Computed values

DD-PBE0 run on N occupying the oxygen site in amorphous 1:1:2 In-Ga-Zn oxide, Fermi level at the conduction band edge, reference states ½N₂ and ½O₂, oxygen site with original nearest neighbors Zn (1.97 Å) and In (2.12, 2.17, 2.30 Å) (remark: a learned potential made the glass; not checked against measurements, and a related check on crystals missed; a single hole may be bound too weakly; one site in one model) finished: defect formation energy, q = 0 = 4.82 eV
optB88-vdW//rev-vdW-DF2 run on CHOH adsorbed on the (0001) face of ruthenium already covered with 1.9 cyclopentadienyl ligands per square nanometer, surface cell area 1.59 nm² (remark: the same calculation in rev-vdW-DF2 missed its lab check on clean surfaces; an adsorbed state may be short-lived) finished: formation energy (gas-phase references: CH₄, H₂O, H₂) = 1.21 eV
RPBE//rev-vdW-DF2 run on cyclic CH₂CHCHCHCHCH adsorbed on the Si-terminated (101̄1) surface of hexagonal MoSi₂ (remark: the same calculation in rev-vdW-DF2 missed its lab check) finished: formation energy relative to CH₄(g) and H₂(g) = 7.73 eV
rev-vdW-DF2 run on CH₂CN adsorbate on the Ni/Si-terminated NiSi(111) facet (remark: this method missed its lab check) finished: formation energy (gas-phase references: CH₄, NH₃, H₂) = 2.00 eV
r2SCAN+rVV10//rev-vdW-DF2 run on WCl adsorbed on the Si-terminated (112) surface of tetragonal WSi₂ (remark: the same calculation in rev-vdW-DF2 missed its lab check) finished: formation energy, ΔE_form, using solid W, HCl gas and H₂ gas as references = -1.15 eV
r2SCAN+rVV10//rev-vdW-DF2 run on Mo(PF₃)₅/Mo₃Si(110) (Si-terminated) (remark: the same calculation in rev-vdW-DF2 missed its lab check; a ligand is bound by another atom than usual) finished: ΔEf [Mo(s), HF(g), PH₃(g), H₂(g) reference] = -11.50 eV
HSE06 (relaxed in HSE06) run on one Cl atom replacing one O atom in a-InGaZnO₄ cooled at a rate of 3 K ps⁻¹, ½Cl₂ and ½O₂ reservoirs, electron chemical potential at the CBM, O site with Ga/Zn/In bonds of 1.87/2.06/2.12 Å in the defect-free cell (remark: a learned potential made the glass; not checked against measurements; one site in one model) finished: defect formation energy, q = +1 = 1.10 eV, defect formation energy, q = -1 = 2.55 eV
optB88-vdW//rev-vdW-DF2 run on HCOO adsorbed on Rh(111) precovered with 4.0 C per nm², 1.01 nm² cell (remark: the same calculation in rev-vdW-DF2 missed its lab check on clean surfaces) finished: formation energy (gas-phase references: H₂O, CH₄, H₂) = 1.20 eV, coverage-induced change in adsorption energy from the clean surface (positive if weaker) = 0.22 eV
HSE run on F on O's site in amorphous In-Zn oxide (In:Zn = 2:1), at an O site originally bonded to In at 2.07 Å, In at 2.15 Å, In at 2.23 Å, In at 2.52 Å, Fermi level at the conduction band minimum, against ½F2 and ½O2 (remark: a learned potential made the glass; not checked against measurements; one site in one model; the ion has left its site, so it's more like an interstitial near a neutral vacancy) finished: defect formation energy, q = -1 = 0.60 eV
HSE run on H_O in a-InZnO (In:Zn = 1:2), mean over 3 sites with 4 Zn around the site, Fermi level at the conduction band minimum, against ½O2 and ½H2 (remark: a learned potential made the glass; not checked against measurements; some of its traps are shallow in r2SCAN, and may ionise in a larger cell) finished: defect formation energy, q = -1 = 4.94 eV
DD-PBE0 run on interstitial Cl in amorphous In-Zn oxide (In:Zn = 1:1), at a site where it rests at charge -1 as a chloride ion, with Cl bonded to Zn at 2.33 Å, Zn at 2.48 Å, Zn at 2.48 Å, In at 2.90 Å, Fermi level at the conduction band minimum, against ½Cl2 (remark: a learned potential made the glass; not checked against measurements; one site in one model; includes a lasting rearrangement of the glass) finished: defect formation energy, q = -1 = -0.34 eV
RPBE//rev-vdW-DF2 run on NbCl2 adsorbed on Si-terminated NbSi2(10-12) (remark: the same calculation in rev-vdW-DF2 missed its lab check; the surface itself rearranges) finished: formation energy, ΔE_form, using solid Nb, HCl gas and H₂ gas as references = -2.26 eV
RPBE//rev-vdW-DF2 run on Ti(HCl)(NH) adsorbed on N/Ti-terminated TiN(100) (remark: the same calculation in rev-vdW-DF2 missed its lab check) finished: ΔEf [Ti(s), HCl(g), NH₃(g), H₂(g) reference] = 1.03 eV
optB88-vdW//rev-vdW-DF2 run on Zn(C₂H₅)* on Co(0001) (remark: the same calculation in rev-vdW-DF2 missed its lab check) finished: formation energy, ΔE_form, using solid Zn, CH₄ gas and H₂ gas as references = 0.72 eV
rev-vdW-DF2 run on Mo(CO)3 adsorbed on Mo(321) (remark: this method missed its lab check) finished: ΔEf [Mo(s), CH₄(g), H₂O(g), H₂(g) reference] = 1.81 eV
optB88-vdW//rev-vdW-DF2 run on C₂H₅/Mo₅Si₃(110) (Si-terminated) (remark: the same calculation in rev-vdW-DF2 missed its lab check) finished: formation energy relative to CH₄(g) and H₂(g) = 0.69 eV
rev-vdW-DF2 run on CNH adsorbed on Si-terminated IrSi(011) (axes b < a < c) (remark: this method missed its lab check) finished: formation energy (gas-phase references: CH₄, NH₃, H₂) = 1.65 eV
r2SCAN+rVV10//rev-vdW-DF2 run on HCO on MeCp-covered Ir(111) (MeCp coverage 1.9 nm⁻²), surface cell area 1.61 nm² (remark: the same calculation in rev-vdW-DF2 missed its lab check on clean surfaces) finished: formation energy (gas-phase references: CH₄, H₂O, H₂) = 1.30 eV
optB88-vdW//rev-vdW-DF2 run on CHCHCCHO* on Cu(111) (remark: the same calculation in rev-vdW-DF2 missed its lab check) finished: formation energy (gas-phase references: CH₄, H₂O, H₂) = 5.96 eV
r2SCAN+rVV10//rev-vdW-DF2 run on CpAl(N(CH₃)₂)2 on Al/Sc-terminated Al₃Sc(111) (remark: the same calculation in rev-vdW-DF2 missed its lab check) finished: energy of formation from gaseous Al(N(CH₃)₂)2Cp = -2.19 eV, ΔEf [Al(s), CH₄(g), NH₃(g), H₂(g) reference] = 8.26 eV
HSE run on interstitial F in amorphous In-Ga-Zn-O with an In:Ga:Zn atomic ratio of 1:2:1, fluoride site at q = -1, bond lengths F–Zn 2.05 and 2.14 Å, F–In 2.38 Å, EF at the CBM, relative to ½F₂ (remark: a learned potential made the glass; not checked against measurements; one site in one model) finished: defect formation energy, q = -1 = -3.24 eV
DD-PBE0 run on N_O in amorphous In-Zn oxide (In:Zn = 1:3), O site, host d(O–Zn) = 1.95, 2.00, 2.03 Å and d(O–In) = 2.05 Å, EF = E_CBM, μ = ½E(N₂) and ½E(O₂) (remark: a learned potential made the glass; not checked against measurements, and a related check on crystals missed; a single hole may be bound too weakly; one site in one model) finished: defect formation energy, q = 0 = 4.88 eV
HSE run on interstitial H2O (molecular or as 2 OH) in a-In-Ga-Zn-O with In:Ga:Zn = 4:2:3, at a site beside a void where it rests at charge 0 as two hydroxyls, with O bonded to Zn at 1.93 Å, Ga at 1.96 Å, and O bonded to Ga at 1.92 Å, Zn at 1.97 Å, In at 2.44 Å, Fermi level at the conduction band minimum, against water vapour (remark: a learned potential made the glass; not checked against measurements, and a related check on crystals missed; without dispersion; one site in one model) finished: defect formation energy, q = 0 = -0.98 eV
HSE06 (relaxed in HSE06) run on F_O in amorphous In-Ga oxide (In:Ga = 1:2), O site originally coordinated by two Ga (1.81, 1.86 Å) and one In (2.06 Å), Fermi level at the CBM, referenced to ½F₂ and ½O₂ (remark: a learned potential made the glass; not checked against measurements; one site in one model; the ion has left its site, so it's more like an interstitial near a neutral vacancy) finished: defect formation energy, q = -1 = 0.50 eV
HISS run on O vacancy near the SiO₂/Si₃N₄ interface, site in the amorphous SiO₂ film, 0.4 Å off interface 1, CN = 2 (Si), electron chemical potential at the a-Si₃N₄ VBM, with respect to O₂ molecules (remark: one site in one model; not converged with the cell's size; not checked against measurements) finished: formation energy (q = +2) = 5.14 eV
r²SCAN run on interstitial hydrogen near the interface between Si₄O₅N₂ and Si(001), 2.4 Å into the Si from interface 1, bonded to 2 Si at charge +1, bonded to 1 Si at charge -1, Fermi level at the VBM of Si, against H2 molecules (remark: one site in one model; not checked against measurements) finished: formation energy (q = 0) = 1.55 eV
HSE run on interstitial F in amorphous In-Ga-Zn-O with an In:Ga:Zn atomic ratio of 5:1:6, site of a twofold-coordinated fluoride anion at charge -1, F–Zn and F–In distances of 1.99 and 2.06 Å respectively, Fermi energy at the conduction band edge, with respect to ½F₂ (remark: a learned potential made the glass; not checked against measurements; one site in one model) finished: defect formation energy, q = -1 = -2.87 eV
DD-PBE0 run on N occupying the oxygen site in amorphous 3:2:1 In-Ga-Zn oxide, EF = E_CBM, chemical potentials from ½N₂ and ½O₂, O site with bonds of 1.89 Å to Ga, 1.94 Å to Zn, and 2.18 and 2.49 Å to In before substitution (remark: a learned potential made the glass; not checked against measurements, and a related check on crystals missed; a single hole may be bound too weakly; one site in one model) finished: defect formation energy, q = 0 = 4.79 eV
DD-PBE0 run on interstitial O in amorphous In-Ga-Zn oxide (In:Ga:Zn = 1:1:4), at a site where it rests at charge 0 as a peroxide ion, with O bonded to Zn at 2.09 Å, Zn at 2.48 Å, In at 2.58 Å, and O bonded to Zn at 2.07 Å, In at 2.20 Å, In at 2.23 Å, Fermi level at the conduction band minimum, against ½O2 (remark: a learned potential made the glass; not checked against measurements, and a related check on crystals missed; one site in one model) finished: defect formation energy, q = 0 = 1.21 eV, defect formation energy, q = -2 = -1.53 eV
r²SCAN run on an interstitial O2 molecule in amorphous In-Ga-Zn oxide (In:Ga:Zn = 3:1:1), at a site beside a void where it rests at charge 0 as a triplet O2 molecule, with O bonded to no metal, and O bonded to In at 2.61 Å, Fermi level at the conduction band minimum, against O2 gas (remark: a learned potential made the glass; not checked against measurements, and a related check on crystals missed; without dispersion; one site in one model; in a larger cell the conduction band may take its electrons) finished: defect formation energy, q = -1 = 0.66 eV
rev-vdW-DF2 run on MoO(NH)(OH)Cl(ads) on β-Mo₂N(001) (Mo/N-term.) (remark: this method missed its lab check) finished: formation energy w.r.t. Mo(s) + HCl(g) + NH₃(g) + H₂O(g) + H₂(g) = -4.82 eV
r2SCAN+rVV10//rev-vdW-DF2 run on adsorbed CHCHCHCHCHCHCCH on Al-terminated θ-CuAl₂(001) (remark: the same calculation in rev-vdW-DF2 missed its lab check) finished: formation energy relative to CH₄(g) and H₂(g) = 9.52 eV